First-principles data

r2SCAN run on N interstitial at the metastable configuration of the coincidence-lattice interface between Al-terminated θ-CuAl2(001) and Ta-terminated WC-type TaN(0001), most stable interstitial site that displaces no host atom, one solute atom per 1.08 nm², matched at 3:15 surface cells, rotated by 15°, TaN strained by 0.1% and -3.7% (remark: not checked against measurements; an idealized interface, with no sites tried inside the TaN; the clean interface may be only metastable; it's nearly two separate defects in one place; may depend strongly on the coverage) finished: energy change on segregation from an interstitial site in bulk CuAl2 (negative if energetically favourable) = -0.41 eV